DFT results

compound & space group & system & method & remark & result \\
\hline
WCoPt2 & I4/mmm & - & PBEsol+DMFT & - & max. long-lived d moment (PM state) 0.539 μ_B; max. instantaneous d moment 1.530 μ_B; quasiparticle mass enhancement 1.460 \\
triclinic ZnMnSiO$_5$ & P-1 & Fe$_{Mn}$ (site 1 of 2), 1 in 4 & PBEsol+DMFT & not the ground state & max. long-lived d moment (PM state) 3.802 μ_B; max. instantaneous d moment 3.915 μ_B \\
NiFe2Se4 & C2/m & (001) surface, 10.4 Å film & PBEsol+DMFT & - & max. long-lived d moment (PM state) 1.975 μ_B; max. instantaneous d moment 2.442 μ_B; quasiparticle mass enhancement 2.885 \\
Sr$_2$IrO$_3$ & - & film, in (100) orientation,, about 7 Å thick (on the ordered crystal's own axes), with Rh for the outermost Ir & PBEsol+DMFT & - & max. long-lived d moment (PM state) 0.301 μ_B; max. instantaneous d moment 1.167 μ_B; quasiparticle mass enhancement 1.270 \\
Co2AuSn & Pmmm & under +1% of biaxial strain in the (100) plane ({110} on the underlying tetragonal axes) & PBEsol+DMFT & - & max. long-lived d moment (PM state) 0.618 μ_B; max. instantaneous d moment 1.499 μ_B \\
hexagonal Co$_2$P & - & Zn$_{Co}$ (4-fold site), 1 in 18 & PBEsol+DMFT & - & max. long-lived d moment (PM state) 0.542 μ_B; max. instantaneous d moment 1.478 μ_B \\
tetragonal MnGe$_2$ & I4/mcm & Ga$_{Ge}$, 1 in 16 & PBEsol+DMFT & - & max. long-lived d moment (PM state) 1.231 μ_B; max. instantaneous d moment 2.229 μ_B \\
tetragonal Hf$_4$VN$_4$ & I4/m & - & PBEsol+DMFT & - & max. long-lived d moment (PM state) 0.623 μ_B; max. instantaneous d moment 1.912 μ_B; quasiparticle mass enhancement 1.427 \\
trigonal BaNbP$_2$O$_8$ & P-3m1 & Si$_{P}$, 25% Si & PBEsol+DMFT & - & max. long-lived d moment (PM state) 0.838 μ_B; max. instantaneous d moment 1.497 μ_B \\
CaPt7Bi2P2 & I4/mmm & Co substituting for Pt (12-fold site), 1 in 14 & PBEsol+DMFT & - & max. long-lived d moment (PM state) 1.801 μ_B; max. instantaneous d moment 1.918 μ_B \\
hexagonal Mn$_3$Fe$_3$Ge$_2$ & P-6m2 & neutral B$_{i}$, 24-atom cell & PBEsol+DMFT & - & max. long-lived d moment (PM state) 2.836 μ_B; max. instantaneous d moment 3.198 μ_B \\
Sr2PbO4-type Mn$_2$GeO$_4$ & - & (0 1 0) surface plane, 4.6 Å film & PBEsol+DMFT & not the ground state & max. long-lived d moment (PM state) 4.785 μ_B; max. instantaneous d moment 4.808 μ_B \\
CrWN2 & Cm & Al substituting for Cr, 1 in 8 & PBEsol+DMFT & - & max. long-lived d moment (PM state) 2.351 μ_B; max. instantaneous d moment 2.787 μ_B \\
Ru2NiCu & P4/mmm & Li substituting for Cu, 1 in 9 & PBEsol+DMFT & - & max. long-lived d moment (PM state) 0.283 μ_B; max. instantaneous d moment 1.594 μ_B \\
orthorhombic RhCo$_5$Ni$_2$ & Pmmn & - & PBEsol+DMFT & - & max. long-lived d moment (PM state) 0.890 μ_B; max. instantaneous d moment 1.654 μ_B; quasiparticle mass enhancement 2.208 \\
VTe$_4$ & - & ultrathin sheet & PBEsol+DMFT & - & max. long-lived d moment (PM state) 1.637 μ_B; max. instantaneous d moment 2.309 μ_B \\
rhombohedral IrPdPtAgO$_6$ & R3 & - & PBEsol+DMFT & - & max. long-lived d moment (PM state) 0.393 μ_B; max. instantaneous d moment 1.186 μ_B; quasiparticle mass enhancement 1.178 \\
MgSnFeF6 & C2 & - & PBEsol+DMFT & - & max. long-lived d moment (PM state) 3.917 μ_B; max. instantaneous d moment 3.927 μ_B \\
orthorhombic IrNi$_6$Cu$_2$Ag$_3$ & Immm & - & PBEsol+DMFT & - & max. long-lived d moment (PM state) 0.340 μ_B; max. instantaneous d moment 1.023 μ_B; quasiparticle mass enhancement 2.034 \\
orthorhombic Zr$_3$TiFe$_2$As$_3$ & Amm2 & - & PBEsol+DMFT & - & max. long-lived d moment (PM state) 1.500 μ_B; max. instantaneous d moment 2.152 μ_B; quasiparticle mass enhancement 3.680 \\
HfTiZr2Co2Si4 & C222 & - & PBEsol+DMFT & - & max. long-lived d moment (PM state) 0.488 μ_B; max. instantaneous d moment 1.648 μ_B; quasiparticle mass enhancement 1.402 \\
Heusler NbCo$_2$Al & - & - & PBEsol+DMFT & - & max. long-lived d moment (PM state) 0.570 μ_B; max. instantaneous d moment 1.709 μ_B \\
tetragonal VMo$_4$Si$_3$ & I4/mcm & (1 0 1) surface plane, 4.3 Å film & PBEsol+DMFT & - & max. long-lived d moment (PM state) 0.178 μ_B; max. instantaneous d moment 1.847 μ_B; quasiparticle mass enhancement 1.139 \\
orthorhombic CsFeF$_4$ & Pbcm & Rb$_{Cs}$, 1 in 4 & PBEsol+DMFT & not the ground state & max. long-lived d moment (PM state) 4.803 μ_B; max. instantaneous d moment 4.822 μ_B \\
tetragonal Co$_4$Ga$_3$Al & P4/mmm & - & PBEsol+DMFT & - & max. long-lived d moment (PM state) 0.211 μ_B; max. instantaneous d moment 1.369 μ_B; quasiparticle mass enhancement 1.474 \\
cubic ScHfCo$_4$ & F-43m & - & PBEsol+DMFT & - & max. long-lived d moment (PM state) 0.243 μ_B; max. instantaneous d moment 1.466 μ_B \\
MnFeCoPd & P4mm & (110) surface, 5.8 Å film & PBEsol+DMFT & - & max. long-lived d moment (PM state) 3.954 μ_B; max. instantaneous d moment 4.035 μ_B \\
monoclinic HfVSe$_4$ & P2$_1$/m & - & PBEsol+DMFT & - & max. long-lived d moment (PM state) 0.977 μ_B; max. instantaneous d moment 2.002 μ_B; quasiparticle mass enhancement 1.825 \\
rhombohedral Fe$_3$Ni & R-3m & - & PBEsol+DMFT & - & max. long-lived d moment (PM state) 2.061 μ_B; max. instantaneous d moment 2.492 μ_B \\
cubic CrNi$_3$S$_4$ & P-43m & neutral Vac$_{S}$, 32-atom cell & PBEsol+DMFT & - & max. long-lived d moment (PM state) 1.989 μ_B; max. instantaneous d moment 2.703 μ_B \\
tetragonal FePt$_3$ & P4/mmm & Sn$_{Fe}$, 1 in 8 & PBEsol+DMFT & - & max. long-lived d moment (PM state) 2.943 μ_B; max. instantaneous d moment 3.074 μ_B \\
tetragonal FeNbGe$_2$ & P4/nmm & vanadium substituting for niobium, 1 in 8 & PBEsol+DMFT & - & max. long-lived d moment (PM state) 1.937 μ_B; max. instantaneous d moment 2.396 μ_B \\